| Formula | Symmetry | Case | experimental value | Method | Remark | Result |
|---|---|---|---|---|---|---|
| TaNiSi2 | Pmn21 | (100) surface, 6.1 Å film | - | DFT (PBE) | - | average nearest-neighbor distance ⟨dNN⟩ 2.391 angstrom; distance between the top and bottom atomic planes of the slab 4.348 angstrom; minimum nearest-neighbour distance 2.241 angstrom |
| orthorhombic Ga2AsCl | Pmn21 | (100) surface plane, thickness t = 4.0 Å | - | DFT (r2SCAN) | - | E_vac − E_CBM 3.97 eV |
| orthorhombic SrCl2 | Pnnm | (100) surface plane, thickness t = 16.5 Å | bulk SrCl2 (Fm-3m): band gap = 7.5 eV | BLYP | - | theoretical smallest valence-to-conduction band gap at the same k-point 5.048 eV |
| rhombohedral Sb2Se2Te | R-3m | - | - | r²SCAN+rVV10 | - | theoretical largest energy gap near the Fermi level 0.297 eV; theoretical ε(lowest unoccupied) − ε(highest occupied) 0.297 eV |
| monoclinic CaCdCl4 | C2/m | - | - | PBEsol+D3(BJ) | - | electron band mass 0.47 m_e |
| Ga6Te3Se2S | - | sheet | - | DFT (r2SCAN) | doubtful | E_vac − E_VBM 5.73 eV |
| orthorhombic Rh2CdPb2Ge | Fmm2 | - | - | SCAN | doubtful: it includes the strain energy of another functional's geometry | alloy formation enthalpy from the Fmm2 parent compounds Rh2CdPb3 and Rh2CdGe3 58.73 meV atom⁻¹ |
| tetragonal Ca3LaIn4 | I-4m2 | - | - | PET-OMat-S (machine-learned potential) | - | G_VRH 21.28 GPa; Young's modulus (Voigt–Reuss–Hill average) 53.53 GPa; largest normal-mode wavenumber at the simulation cell's Brillouin-zone center 185.3 cm^-1; alloy formation enthalpy from the I4/mmm parent compounds CaIn and LaIn 0.752 meV atom⁻¹; Hill-averaged Poisson ratio 0.258; aggregate compressional wave velocity VP 3.594 km/s |
| spinel CdAl2S4 | Fd-3m | Mg incorporated on the Al sublattice, 6.25% Mg-doped | undoped CdAl2S4 (tetragonal, I-4): band gap = 4.2 eV (approximate) | DFT (PBEsol) | - | theoretical largest energy gap near the Fermi level 2.424 eV; theoretical ε(lowest unoccupied) − ε(highest occupied) 0.000 eV |
| CaF2 | Fm-3m | neutral F vacancy, 48-atom cell | - | DFT (PBEsol) | - | avg. 1NN radial relaxation around the defect (+ outward, − inward) 0.032 angstrom; displacement d_max of the most displaced host atom 0.032 angstrom |
| rhombohedral Al5P2As3 | R3m | (11-20) surface plane, thickness t = 4.0 Å | - | DFT (r2SCAN) | - | E_vac − E_VBM 6.08 eV |
| Li2GaPTe | - | (110)-oriented slab, around 10 Å in thickness, indices relative to the ordered structure's axes | - | DFT (PBE) | - | near-Fermi-level density of states (DOS, window half-width ≈ 0.2 eV) 0.244 states/eV per atom |